Simulation summary

| Compound | Case | Theory | Remark | Result |
|---|---|---|---|---|
| AlN(0001), with NH2 on three in four of the top Al atoms and NH3 on the rest | etch step *Al + *NH2 + HCl(g) → *Al-Cl + NH3(g) (HCl turning NH2 into NH3), 1.00 nm² cell | r²SCAN+rVV10 | other bonds change too; the polar slab has an unscreened field | zero-point energy correction to the reaction energy from separated reactants to separated products 0.05 eV |
| SiO2 (amorphous, Si-CH3 coverage 4.1 nm⁻²) | etch step (*O)3Si(CH3) + HF(g) + NH3(g) → (*O)2SiF(CH3) + *OH + NH3(g) (HF breaking the Si-O back bond, with NH3 as the proton's relay), at the Si atom initially coordinated to three O at 1.61, 1.64 and 1.66 Å and one C at 1.84 Å, breaking the 1.66 Å bond, 1.45 nm² supercell | r²SCAN+rVV10 | may include the release of crowding strain; one patch of a glass that a learned potential made; one site of one small amorphous model | zero-point energy correction to the reaction energy from separated reactants to separated products 0.06 eV |
| otherwise Cl-covered Si(001) with a (2×1) reconstruction | reaction SiCl2(g) → SiCl2* (addition to dangling bonds; the Si atom bridges the two sites) at the two atoms of one dimer (bare Ge and bare Ge), 2.36 nm² surface cell | r²SCAN+rVV10 | - | difference in zero-point energy between the product and the separated reactants (product minus reactants) 0.07 eV |
| H-Si(100) surface (2×1, 1 H on each dimer atom) | etch step (*O)2(*SiH)SiH + F2(g) → (*O)(*SiH)SiHF + *OF (F2 breaking the Si-O back bond; O inserted in two of its back bonds), 1.18 nm² surface cell | r²SCAN+rVV10 | - | ΔE_ZPE for forming the product from the separated reactants 0.01 eV |
| amorphous InGaZnO4 with 6.9 OH per nm² | reaction O-H* + O-SiHCl2* → (O)2SiHCl* + HCl (later ligand exchange; following O-H* + SiHCl3 → O-SiHCl2* + HCl; the grafted Si is bonded to one O of the surface), 1.16 nm² cell | r²SCAN+rVV10 | may be largely strain; one patch of a glass that a learned potential made | change in zero-point energy on reaction to the separated products -0.11 eV |
| amorphous Ta2O5 | reaction Ta-O + H2 → Ta-H + H-O of one molecule with one Ta-O bond, at one 1.95 Å bond picked as typical, with the attacked Ta bonded to 6 O, and the leaving O to 2 Ta at an angle of 145° to the bond | r²SCAN+rVV10 | a learned potential made the glass; other bonds change too; reducing the cations instead may be far more favourable; the attacked bond doesn't fully break | ZPE(products) − ZPE(free reactant molecule) − ZPE(empty glass) 0.27 eV |
| hydroxylated anatase TiO2(001) with 4.7 terminal OH/nm² | reaction O-H* + InMe3 → O-InMe2* + CH4 (first ligand exchange), 1.28 nm² surface cell | r²SCAN+rVV10 | other bonds change too | zero-point energy correction to the reaction energy from the separated reactants to the separated products 0.04 eV |
| 2×1-reconstructed clean Ge(001) | reaction 2 As (top layer) → As2(g) + a dimer vacancy (desorption of a group V dimer) at the two atoms of one dimer (bare As and bare As), 2.56 nm² surface cell | r²SCAN+rVV10 | - | change in zero-point energy on reaction to the separated products -0.06 eV |
| clean germanium (100) surface with buckled dimers in a p(2×2) arrangement | etch step Br2(g) → 2 Br (each on 1 Ge) (Br2 breaking its Br-Br bond), 1.28 nm² surface cell | r²SCAN+rVV10 | - | ΔE_ZPE for forming the product from the separated reactants 0.03 eV |
| bare TiN(100) | etch step *Ti + *NH2 + HCl(g) → *Ti-Cl + NH3(g) (HCl turning NH2 into NH3; once the site has reacted with 2 HCl), 1.16 nm² cell | r²SCAN+rVV10 | - | zero-point energy correction to the reaction energy, from separated reactants to separated products 0.06 eV |
| amorphous HfSiO4 | reaction Hf-O + HCl → Hf-Cl + H-O of one molecule with one Hf-O bond, at one 1.99 Å bond picked for a low transition state, with the attacked Hf bonded to 5 O, and the leaving O to 1 Si and 1 Hf at an angle of 109° to the bond | r²SCAN+rVV10 | a learned potential made the glass; other bonds change too; the attacked bond doesn't fully break | ZPE(products) − ZPE(free reactant molecule) − ZPE(empty glass) 0.15 eV |
| Ti(0001) with a terrace Cl coverage of 0.8 nm⁻² | etch step *TiCl2 + *Cl → TiCl3(g) (the Ti is an adatom, and takes Cl from the terrace), 1.19 nm² surface cell | r²SCAN+rVV10 | other bonds change too; r2SCAN+rVV10's magnetism here may be an artefact; the open-shell product is less sure | zero-point vibrational energy correction to the reaction energy, final state the separated products -0.04 eV |
| adsorbate-free m-HfO2(-111) | etch step *HfBr + HBr(g) → *HfBr-Br + H (on 1 O) (HBr splitting its H-Br bond; once the site has reacted with 1 HBr), 1.31 nm² surface cell | r²SCAN+rVV10 | other bonds change too; the product isn't quite the equation's | reaction ZPE change, ΔZPE_rxn (product minus separated reactants) 0.14 eV |
| pristine wurtzite ZnO(10-10) | etch step *Zn + *OH + HF(g) → *Zn-F + H2O(g) (HF turning OH into H2O; once the site has reacted with 1 HF), 1.34 nm² surface cell | r²SCAN+rVV10 | - | zero-point energy correction to the reaction energy from separated reactants to separated products 0.00 eV |
| non-crystalline HfAl2O5 | reaction Hf-O + H2O → Hf-OH + H-O of one molecule with one Hf-O bond, single typical site, bond length 2.08 Å, first shell of target Hf: 7 O, of leaving O: 1 Al and 3 Hf, angles to the bond at O: 100°, 100°, 115° | r²SCAN+rVV10 | a learned potential made the glass; other bonds change too; the molecule falls apart with no barrier; the attacked bond doesn't fully break | ZPE(products) − ZPE(free reactant molecule) − ZPE(empty glass) 0.11 eV |
| GaN(0001), with three Cl for every four top Ga atoms | etch step *GaCl + *N + HF(g) + HF(g) → *GaCl-F + *N-H + HF(g) (HF splitting its H-F bond over GaCl and N, with a second HF as the proton's relay), reactant-state bonds at one N centre: r(N–Ga) = 1.93/1.94/1.95/1.98 Å, cell area = 1.05 nm² | r²SCAN+rVV10 | other bonds change too; the polar slab has an unscreened field; the product isn't quite the equation's | zero-point energy correction to the reaction energy, from separated reactants to separated products 0.12 eV |